Simulation summary

compound	space group	case	functional	remark	result	expt.
YAuO2	R-3m	(01-12) surface	r²SCAN	-	E_surf 0.75 J/m2	-
HgSbF6	#2	-	r²SCAN+rVV10	-	atomic volume 15.6 Å³/atom	-
DyPdAgZn	F-43m	(210) surface	PBEsol	-	work function φ 3.77 eV	-
Zn3BeAl8O16	#186	-	an optimally tuned hybrid with spin-orbit coupling	-	calculated band gap 7.95 eV	-
Sn2TaSe2	#194	-	rev-vdW-DF2	-	net magnetic moment μ 0.00 μB per atom	-
Ca2AuP	R-3m	-	HSE06	-	atomic volume 27.3 Å³/atom	-
Bi6MoO12	#148	-	r²SCAN	-	modulus of rigidity (G) 28 GPa; Young's modulus (Y) 73 GPa	-
GaAlTeO6	P42nm	temperature: 300	Boltzmann equation in r²SCAN	-	orientationally averaged κ_lat at 300 K from r2SCAN 23.7 W/(m K); lowest principal lattice thermal conductivity at 300 K from the phonon Boltzmann equation with r2SCAN force constants 22.81 W/(m K); κL anisotropy (max/min) at 300 K from the r²SCAN phonon BTE 1.12; mean relative phonon linewidth at 300 K (BTE, r2SCAN) 0.85 %; proportion of κL due to wave-like phonon tunnelling at 300 K (Boltzmann equation, r2SCAN) 1.36 %	-
Ag4CdSi2Te7	#5	temperature: 300	Boltzmann equation in r²SCAN	-	average lattice thermal conductivity at 300 K from the Boltzmann transport equation with r2SCAN 0.63 W/(m K); lowest principal lattice thermal conductivity at 300 K from the phonon Boltzmann equation with r2SCAN force constants 0.60 W/(m K); κL anisotropy (max/min) at 300 K from the r²SCAN phonon BTE 1.11; mean relative phonon linewidth at 300 K (BTE, r2SCAN) 5.81 %; proportion of κL due to wave-like phonon tunnelling at 300 K (Boltzmann equation, r2SCAN) 18.69 %	-
Pt2TeSe2	R-3m	-	vdW-DF3-opt2	-	net magnetic moment μ 0.00 μB per atom	-
RbB2AsO6	#33	temperature: 300	r²SCAN	-	largest principal value of the r2SCAN BTE lattice thermal conductivity tensor at 300 K 1.89 W/(m K); κL (avg., isotopically pure, 300 K, r2SCAN-BTE) 1.14 W/(m K); Γ_4ph/Γ_total of heat-carrying phonons at 300 K (r2SCAN, BTE) 23.0 %; phonon mean free path at which the normalized cumulative κL reaches 0.5 (BTE with r2SCAN, T = 300 K) 2.0 nm; κL along a at 300 K (BTE, r2SCAN) 1.09 W/(m K); b-axis κl at T = 300 K obtained by solving the BTE with the r²SCAN functional 0.32 W/(m K)	-
NaTlZnSiTe4	#23	temperature: 300	Boltzmann equation in PET-MAD, on a structure that the potential relaxed and DFT didn't	-	mean relative phonon linewidth at 300 K (BTE, machine-learning potential) 17.57 %	-
Ru2Si	#225	(100) surface	r²SCAN	-	E_surf 2.05 J/m2	-
Mg2In2S5	#164	-	optB86b-vdW	-	net magnetic moment μ 0.00 μB per atom	-
half-Heusler YNiSb	-	-	r²SCAN	-	modulus of rigidity (G) 61 GPa; Young's modulus (Y) 152 GPa	-
K2ReN3	#63	(100) surface	r²SCAN+rVV10	-	E_surf 0.31 J/m2	-
NbMoN	#123	-	r²SCAN	-	enthalpy of formation -0.78 eV atom⁻¹	-
bixbyite-type Al2O3	-	-	r²SCAN	-	modulus of rigidity (G) 142 GPa; Young's modulus (Y) 354 GPa	Al2O3 (phase not stated): shear modulus = 162 GPa; Al2O3 (rhombohedral, R-3c): Young's modulus = 400 GPa (ceramic, 293 K)
Sr7LaBi6Br2	#123	-	r²SCAN+rVV10, for the best-conducting or the mean polarisation	above a zero of ε1 at 1.37 eV that is too damped to count	Epl of the lowest plasmon mode (best-conducting or average polarization) 8.45 eV	-
Pt3AuInBi2Te	#156	-	r²SCAN	-	enthalpy of formation -0.28 eV atom⁻¹	-
RbAgCdTe2	#66	-	HSE06+D3	-	net magnetic moment μ 0.00 μB per atom	-
Y2AlTe2Cl5	C2/m	-	r²SCAN	-	crystal density 3.18 g/cm^3; energy above the lowest-energy combination of other phases 12 meV/atom; E_coh 4.31 eV atom⁻¹	-
PbCu2WO6	#61	temperature: 300	Boltzmann equation in PET-OMat, on a structure that the potential relaxed and DFT didn't	-	coherence (tunnelling) conductivity normalised to total κL at 300 K (BTE, MLIP force constants) 32.87 %; Γ_4ph/Γ_total of heat-carrying modes (300 K, BTE, ML potential) 9.8 %; mean free path above which phonons carry half of the heat at 300 K (Boltzmann transport, machine-learned potential) 13.7 nm; κph(300 K) along a from Boltzmann transport with a machine-learned force field 0.67 W/(m K); lattice thermal conductivity along the b axis at 300 K from the Boltzmann transport equation with a machine-learning potential 0.87 W/(m K); lattice thermal conductivity along the c axis at 300 K (BTE, MLIP) 1.27 W/(m K)	-
CsRb2VTe4	#62	temperature: 300	r²SCAN+rVV10	-	κL along c at 300 K (r2SCAN-BTE) 0.27 W/(m K)	-